Q: What does r2SCAN+rVV10 give for the reaction P=O + NH3 → P(NH2)-OH of one molecule with one P=O bond in phosphosilicate glass with one P to eight Si (modelled as Si32P4O74) (at one 1.45 Å bond picked for a low transition state and for a low product, with the attacked P bonded to 4 O, and the double bond's O to 1 P, before the molecule comes) (remark: the glass is a bond-switching model)?
A: The Bader charge on the attacked P atom is 3.76 e and the partial charge on the double bond's oxygen from Bader analysis is -1.44 e.

Task: estimate the r2SCAN+rVV10 result for the reaction P-O + H2 → P-H + H-O of one molecule with one P-O bond in borophosphosilicate glass with three B and two P to 14 Si (modelled as Si28B6P4O75) (at one 1.58 Å bond picked for a low transition state, with the attacked P bonded to 4 O, and the leaving O to 1 P and 1 Si at an angle of 122° to the bond, at the transition state) (remark: the glass is a bond-switching model; the highest of 3 saddles; the H passes by way of another atom; a higher saddle may lie on the way).
Answer: Bader charge on the attacked P atom 3.77 e, partial charge (Bader) on the leaving O -1.58 e, Bader charge on the attacking H atom of the molecule -0.42 e and net Bader charge on the transferring H 0.41 e